First-principles data

formula	symmetry	theory	remark	bulk modulus [GPa]
CaLaCo4P4	P4/mmm	PBEsol	-	124
rhombohedral CdPb3Ta4O14	R-3m, No. 166	MACE-MPA-0+D3(BJ) (machine-learned potential)	-	174
monoclinic Na2AgBi3ZrS8	C2/m, No. 12	MACE-MPA-0 (machine-learned potential)	-	40
orthorhombic FrAgS	Cmcm, No. 63	PBEsol	-	10
orthorhombic YSc5Rh3Pd3	Imm2, No. 44	r2SCAN	-	127
tetragonal SrHfPt	P4/nmm, No. 129	SevenNet-0 (machine-learned potential)	doubtful: it relaxed to a cell whose proportions differ from the given one's by over 8%	40
monoclinic In3GaTeS3	Pm, No. 6	PBEsol	-	35
hexagonal La3AgAl3Ge2	P-62m, No. 189	SevenNet-0 (machine-learned potential)	-	58
tetragonal ordered Sr0.5Ca0.5Te2	P4/nbm, No. 125	PBEsol	-	39
trigonal Sc3In2Al3N8	P3m1, No. 156	PBEsol	-	159
tetragonal V2MnRu3	P4/mmm, No. 123	PBEsol	not the ground state	243
rhombohedral Cu3NiTeSe3	R3m, No. 160	PBEsol	-	31
rhombohedral RbNaHg2Br6	R-3, No. 148	PBEsol	-	11
triclinic WReS4	P-1, No. 2	rVV10	-	55
PbCGe2Si6	Cm	PET-MAD-S 1.6 (machine-learned potential)	-	81
rhombohedral Li2MgCoF6	R3, No. 146	HSE06	-	78